CuZn5 [R32] was studied in HISS, where its D(E) averaged from about 0.2 eV below to about 0.2 eV above EF equals 0.140 states/eV per atom, its Hill shear modulus equals 53.54 GPa, its E_VRH equals 135.4 GPa, its second-order elastic constant C11 equals 153.3 GPa, its second-order elastic constant C12 equals 61.86 GPa and its second-order elastic constant C13 equals 63.91 GPa.